First-principles data

[HSE06//r2SCAN+rVV10] reconstructed α-cristobalite SiO2(101) with NH2, after replacing 1.2 NH2 per nm² by F, periodic surface cell, 1.63 nm² in area (remark: the surface is metastable, as it has a lower form): ΔV_vac relative to the unmodified surface, referenced to the bulk-like potential in the slab interior = 0.65 eV
[DFT-r2SCAN] monoclinic (P21/c) Hf0.5Zr0.5O2 with Ga on 6.25% of the cation sites and P on 6.25% of the cation sites, stress-free, one quasi-random Hf14Zr14Ga2P2O64 cell (remark: not checked against measurements): relative energy (polar Pca2_1 phase = 0) = -62.8 meV per formula unit
[DFT-r2SCAN] a-InGaZnO (In:Ga:Zn = 3:1:2), O atom (bonded to 3 In and 1 Ga; 3.85 Å from the defect) at an O vacancy holding one H (charge -1; as H on metal; the missing O was bonded to 1 In and 2 Zn; nearest metals Zn at 1.8 Å, Zn at 2.0 Å, In at 2.1 Å, In at 3.3 Å and Ga at 3.4 Å) (remark: such values missed their lab check; a learned potential made the glass; it may ionize in a larger cell; metals trap two of the electrons, and in HSE06 such forms are almost never as stable as charge +1): electric quadrupole coupling constant C_Q of the O-17 nucleus = -2.37 MHz, quadrupolar asymmetry parameter ηQ = 0.71
[B2GP-PLYP-D3(BJ)//ωB97X-D3(BJ)] gas-phase dissociative electron attachment e⁻ + Pt(NH2)(acac) → Pt(acac)⁻ + NH2, acac: acetylacetonato (remark: not checked against measurements): 0 K thermochemical threshold energy = 2.49 eV
[DFT-r2SCAN] amorphous In-Ga-O with In:Ga = 1:2, O atom (bonded to 1 In and 2 Ga; 3.19 Å from the defect) at an O vacancy holding two H (charge 0; as two H on metals; the missing O was bonded to 3 Ga; nearest metals Ga at 1.9 Å, Ga at 2.3 Å, Ga at 2.7 Å, Ga at 3.0 Å and Ga at 3.3 Å) (remark: not checked against measurements; a learned potential made the glass; includes a lasting rearrangement of the glass; with the core hole its sign may differ): ΔEB(O 1s, initial state) with respect to the pristine-film O average = -0.34 eV, initial-state O 1s core-level binding energy shift relative to the same atom in the defect-free structure = -0.02 eV
[PBEsol ΔSCF on r2SCAN geometries] tetragonal SnO, substitutional In on the Sn site adjacent to substitutional Y on the Sn site, charge 0, atom: O with 3 Sn at 2.20 to 2.21 Å and 1 In at 2.34 Å, 2.3 Å from the defect (remark: such values missed their lab check): change in oxygen 1s binding energy from its perfect-crystal value = -0.14 eV
[DFT-PBEsol] non-polar orthorhombic (Pbcn) HfO2 with Mg on 6.25% of the cation sites and Ta on 12.5% of the cation sites, stress-free, one quasi-random Hf26Ta4Mg2O64 cell (remark: not checked against measurements): relative energy (polar Pca2_1 phase = 0) = 40.9 meV per formula unit
[PBEsol at r2SCAN's lattice] GaAs, As-on-Ga antisite defect adjacent to substitutional B on the Ga site, charge 0, Cs symmetry, local vibrational mode: the 2nd highest of 3: harmonic wavenumber for a supercell of 64 lattice sites with single-k-point sampling = 523 cm^-1
[rev-vdW-DF2] cyclic adsorbate cyclo[CH2CH2CH2CH2CH2CH2] on a Rh(100) slab: length of the C–C bond in the adsorbed state = 1.53 angstrom
[DFT-PBEsol] polar orthorhombic (Pca21) Hf0.5Zr0.5O2 with Ba on 3.12% of the cation sites and compensating vacancies on 1.56% of the O sites, (001) film at +1% biaxial strain, one quasi-random Zr16Hf15BaO63 cell, uniform polarization reversal through the tetragonal structure (remark: not checked against measurements; the tetragonal structure is distorted): total energy change on polarization reversal with the dopant configuration frozen = 40.4 meV per formula unit, Ps along c (ΔP/2) = 45.3 μC cm⁻²
[DD-r2SCAN] AlN, substitutional Zn on the Al site adjacent to H at an interstitial site, M_tot = 1 μ_B at q = +1, M_tot = 0 μ_B at q = 0 (remark: such barriers missed their lab check, and real ones can be far lower): ΔEb for hole capture, q = 0 (classical, from potential energy curves along the configuration coordinate) = 0.00 eV, non-radiative hole-capture barrier by Marcus theory, starting from charge state 0 = 0.01 eV
[B2GP-PLYP-D3(BJ)//ωB97X-D3(BJ)] the gas-phase dissociative electron attachment e⁻ + MnCp(CO)(SMe2) → Mn(CO)(SMe2) + Cp⁻ (remark: not checked against measurements; spin-contaminated): 0 K thermochemical threshold energy = 2.19 eV
[r2SCAN on r2SCAN+rVV10 geometries] bare TiN (100) substrate, surface Ti atom (bonded to 5 N, and to Si of the adsorbate; 0.1 Å below the adsorbate-free surface's top heavy atom) beside intact adsorbed SiCl2, surface concentration Γ = 0.86 nm⁻²: initial-state Bader charge of Ti (no core hole) = 1.74 e, final-state partial charge on Ti from Bader analysis, including the charge of the core hole = 1.36 e
[r2SCAN+rVV10] adatom of In on free-standing pentagonal monolayer PdSe2 (remark: such values missed their lab check): (+1/0) charge transition level above the VBM = 0.80 eV, (+1/0) charge transition level below the CBM = 0.81 eV, ε(+1/0) vs. vacuum = -4.81 eV, (0/-1) charge transition level above the VBM = 1.39 eV, (0/-1) charge transition level below the CBM = 0.22 eV, ε(0/-1) vs. vacuum = -4.22 eV
[harmonic transition-state theory on optB88-vdW//rev-vdW-DF2] SiH3N(CH3)2* → SiH2N(CH3)2* + H* on Co/Si-terminated CoSi(100) with 1.9 Cp/nm² preadsorbed, slab area 1.56 × 10⁻¹⁴ cm² per cell (remark: the same calculation in rev-vdW-DF2 missed its lab check on clean surfaces' barriers; it may split as it lands; may be too fast, as any rise to the separated fragments isn't counted): log10(kf/s⁻¹) at 200 °C = 12.9, log10(kf/s⁻¹) at 300 °C = 12.9, log10(kf/s⁻¹) at 400 °C = 13.0
[r2SCAN+rVV10//rev-vdW-DF2] the reaction Co(tmeda)Cl2* → Co(CH3N(CH3)CH2CHN(CH3)CH3)Cl2* + H* on Si-terminated CoSi2(111) precovered with 5.4 CH3 per nm², 1.49 nm² cell, tmeda: tetramethylethylenediamine (remark: the same calculation in rev-vdW-DF2 missed its lab check on clean surfaces' barriers; the surface itself rearranges; the clean surface was searched harder than the layer; only an estimate, as no saddle converged; the clean surface's value is doubtful): ETS(covered) − ETS(clean), both relative to the gas phase = 0.60 eV
[HSE06 at r2SCAN's lattice] 4H-SiC (P63mc), Si on C's site next to Ti on Si's site, 4H polytype, charge +1, C3v symmetry: average distance between the defect Si atom and 3 neighboring Si atoms = 2.192 angstrom
[DFT-r2SCAN] anatase TiO2 (I41/amd) doped with Cl on 0.781% of the O sites (4.6×10²⁰ cm⁻³), q = 0 dopants in a periodic supercell, undoped-host r2SCAN lattice parameters, site symmetry Cs, scalar-relativistic (remark: the same calculation in HSE06 missed its lab check; another form is close in energy, and other methods may prefer it): EF − EV = 2.804 eV, electron optical mass = 0.800 m_0, unscreened plasma frequency = 0.888 eV
[rev-vdW-DF2] pristine Ru(0001) slab, band of the Si-C stretch of CH3 bonded to Si (one mode per cell) at the reacting site before the step SiMe3* → SiMe2* + Me* (earlier: SiMe3(NMe2) dissociates at its bond to NMe2), computational cell 1.0 nm² in area (remark: not checked against measurements): integrated IR absorption intensity per cell, polarised along the surface normal = 1.8 km/mol
[r2SCAN on HSE06 geometries] cubic In2O3, substitutional Al on the In site adjacent to substitutional Ga on the In site, charge +1, spin 1/2, on the In site with 6 O at a mean 2.18 Å and the In site with 6 O at a mean 2.19 Å, about C1 symmetry, nucleus: O with 4 In at 2.12 to 2.27 Å, 2.71 Å from the atom with the most spin: ¹⁷O NQCC = -1.32 MHz, site spin magnetisation (Voronoi-cell integration) = 0.080 electrons
[optB88-vdW//rev-vdW-DF2] the reaction Ti(N(CH3)2)2Cl2* → Ti(CH3NCH2)(N(CH3)2)Cl2* + H* on Si-terminated C49-TiSi2(021) (axes a < c < b) (remark: this method puts whole depositions too far uphill): energy of reaction with all species adsorbed separately = -0.19 eV
[DFT-r2SCAN] β-Si3N4, substitutional C on the Si site, M_tot = 1 μ_B at q = +1, M_tot = 0 μ_B at q = 0 (remark: one charge would lose its carrier to a band; such values missed their lab check): Franck–Condon energy EFC in final charge state 0, from the ground-state geometry of initial charge state +1 = 1.48 eV
[r2SCAN with HSE06 band edges] Zn2SnO4 (P4122), Cd on Zn's site, on the 4c site with 4 O neighbours at a mean 1.99 Å, in the growth that favours it most, with chemical potentials relative to the elements of -1.52 eV for Cd and -2.18 eV for Zn (remark: not checked against measurements): charge-state 0 formation energy (EF at the VB maximum) = 0.11 eV, defect formation enthalpy with the Fermi energy at midgap = 0.11 eV
[DD-r2SCAN] zincblende ZnS (F-43m, No. 216), substitutional P on the S site, M_tot = 1 μ_B at q = +2, M_tot = 0 μ_B at q = +1 (remark: one charge is never the lowest (negative U); from an extrapolated curve; such barriers missed their lab check, and real ones can be far lower): ΔEb for hole capture, q = +1 (classical, from potential energy curves along the configuration coordinate) = 0.05 eV, non-radiative hole-capture barrier by Marcus theory, starting from charge state +1 = 0.06 eV
[DFT-r2SCAN] hexagonal La2O3, substitutional N on the O site adjacent to substitutional Si on the La site, O site (4 × La, 2.37–2.45 Å), q = 0 (remark: such values missed their lab check): ΔEB(O 1s) w.r.t. perfect bulk (initial-state approx., 1 atom, 4.3 Å from defect center) = -0.35 eV
[binary-encounter-Bethe (BEB) theory on G0W0 levels//ωB97X-D3(BJ)] gaseous GaCl(AsH3), name: (arsine)chlorogallium (remark: not checked against measurements): electron-impact TICS at 70 eV = 12.6 Å², electron-impact TICS at 100 eV = 11.8 Å², electron-impact TICS at 200 eV = 9.05 Å², electron-impact TICS at 500 eV = 5.32 Å², electron-impact TICS at 1000 eV = 3.28 Å²
[DFT-PBEsol] Co (P63/mmc, No. 194), uniaxial deformation normal to the (0001) planes, Poisson effect suppressed: bond length d of the most stretched Co–Co pair at a tensile strain of 0% = 2.439 angstrom, bond length d of the most stretched Co–Co pair at a tensile strain of 1.2% = 2.459 angstrom, bond length d of the most stretched Co–Co pair at a tensile strain of 3% = 2.488 angstrom, bond length d of the most stretched Co–Co pair at a tensile strain of 6% = 2.537 angstrom, bond length d of the most stretched Co–Co pair at a tensile strain of 9% = 2.587 angstrom
[LC-ωPBE-D3(BJ)/SMD//B3LYP-D4] Si(SiH3)3-H + HF (Si-H cleavage in water, Si cluster model), 1 further explicit water, etchant at 1 mol/L, direct path with no adduct (remark: this method missed its lab check): effective activation Gibbs energy at 25 °C (maximum rise above the lowest preceding minimum, reactants included) = 162.8 kJ/mol, log10 of the reaction rate per bond in 1/s from the Eyring equation at 25 °C with 1 M etchant = -15.7
[HSE06 ΔSCF] HfO2/SiO2 on Si0.75Ge0.25(001) strained to Si, O atom (bonded to 1 Si at 1.62 Å and 1 Sb at 2.02 Å with an angle of 151°; bonded to the added Sb; at the Si0.75Ge0.25/SiO2 interface at the channel's upper face) at a Si dangling bond (backed by one Ge, one O and one Si) with Sb in place of the Si (charge 0; 0.3 Å into the Si0.75Ge0.25 from the Si0.75Ge0.25/SiO2 interface at the channel's upper face) in a stack (remark: atoms' shifts narrowly missed their lab check; one small model of the interface; the alloy is an ordered stand-in): EB(O 1s, with defect) − EB(O 1s, same atom without defect) = -0.94 eV
[DD-PBE0 on HSE06 geometries] hafnon (HfSiO4), substitutional Ti on the Hf site adjacent to an O monovacancy, charge +1, spin 1/2, about Cs symmetry, nucleus: O with 1 Si at 1.62 Å, 1 Hf at 2.09 Å and 1 Ti at 2.16 Å, 2.16 Å from the atom with the most spin, mean of 2 alike: isotropic ¹⁷O hyperfine constant A_iso = 1.33 MHz, A_dip(¹⁷O) (A∥ = A_iso + 2A_dip) = -1.59 MHz, site spin magnetisation (Voronoi-cell integration) = 0.008 electrons
[LAK ΔSCF on r2SCAN geometries] amorphous In-Ga-O with In:Ga = 1:1, In atom (neighbours O at 2.12, 2.13, 2.15, 2.29, 2.29 and 2.31 Å; nearest metal Ga at 2.96 Å), pristine, quenched model 8 (remark: not checked against measurements; a learned potential made the glass): indium 3d core-level binding energy minus its mean value in the film without defects = 0.12 eV
[ωB97M-V/SMD//B3LYP-D4] aqueous cleavage of the Si-O bond of Si(OH)3-OGe(OH)3 (a cluster model of SiGe's oxide) by HO2⁻ (keeping its O-O bond), 3 added explicit waters, c(etchant) = 1 mol/L, along the associative path (remark: this method missed its lab check; the change with temperature is unreliable): effective activation Gibbs energy at 80 °C (maximum rise above the lowest preceding minimum, reactants included) = 55.6 kJ/mol, log10 of the reaction rate per bond in 1/s from the Eyring equation at 80 °C with 1 M etchant = 4.6